Simulation summary

Crystal	Space group	Functional	Result
tetragonal Tl₂InGaTe₄	I4̄2m, No. 121	derived from perturbation theory for the dielectric response (r2SCAN)	greatest of the three principal refractive indices 3.49; mean Born dynamical charge on Tl 2.50 e
rhombohedral Li₃MgZrN₃	R3m, No. 160	r2SCAN meta-GGA	static k value 32